Computed values

- CGeSiSn [R3m]: DFT (PBE) lattice constant a 3.769 Å, lattice constant c 18.56 Å, density 5.050 g/cm³, mean distance to the nearest neighbour 2.111 Å, shortest distance between two atoms 1.897 Å
- ilmenite zinc metastannate: DFT (PBE) lattice constant a 5.378 Å, lattice constant c 14.29 Å; vs experiment: a = 5.284, c = 14.091 Å (ilmenite, powder X-ray diffraction)
- CMoNNb [P3m1], point defect B_C, 1 out of 9: DFT (PBE) lattice constant a 2.973 Å, lattice constant c 5.521 Å, mean distance from the doped site to its 6 nearest neighbours 2.209 Å, change in volume per atom 0.429 %
- GaK3P2 [C2/c]: DFT (PBE) lattice constant a 13.69 Å, lattice constant b 8.739 Å, lattice constant c 7.877 Å, density 1.824 g/cm³, mean distance to the nearest neighbour 2.745 Å, β of the conventional cell 105.8 °
- SnMoS4 [P-6m2]: rev-vdW-DF2 lattice constant a 3.386 Å, lattice constant c 12.08 Å
- H3Li4N3Zn [Imm2], point defect C_N (site 1 of 2), 16.7% C substitution: DFT (PBE) lattice constant a 3.652 Å, lattice constant b 10.55 Å, lattice constant c 4.819 Å, mean distance from the doped site to its nearest neighbour 1.111 Å
- RbO3Br [R3m]: r2SCAN meta-GGA lattice constant a 6.204 Å, lattice constant c 8.091 Å, density 3.942 g/cm³, mean distance to the nearest neighbour 1.944 Å, mean distance from Br to its 3 nearest neighbours 1.664 Å; vs experiment: a = 6.218, c = 8.099 Å
- Si4Ti3V [Pmmm], point defect Mn_Ti (site 2 of 3), 16.7% Mn substitution: DFT (PBEsol) lattice constant a 3.457 Å, lattice constant b 4.191 Å, lattice constant c 7.447 Å, mean distance from the doped site to its 12 nearest neighbours 2.676 Å, change in volume per atom -2.013 %